Calculated properties

r2SCAN+SOC run on InCuAu₂ (#123) (remark: doubtful: it includes the strain energy of another functional's geometry) finished: relative energy E_rel (reference: Pmmn structure) = 33.14 meV per atom
EAM (force field) run on CuAu₃ (#44) finished: relative energy E_rel (reference: Pmmn structure) = 12.60 meV per atom
MS-PBEl run on Pd₃Rh (#12) (remark: doubtful: it includes the strain energy of another functional's geometry) finished: relative energy E_rel (reference: Pmmn structure) = -61.76 meV per atom
HSE06 run on SnAg₃ (#44) (remark: doubtful: it includes the strain energy of another functional's geometry) finished: relative energy E_rel (reference: Pmmn structure) = 56.63 meV per atom
MS-B86bl run on PbCu₃ (#166) (remark: doubtful: it includes the strain energy of another functional's geometry) finished: relative energy E_rel (reference: Pmmn structure) = -28.99 meV per atom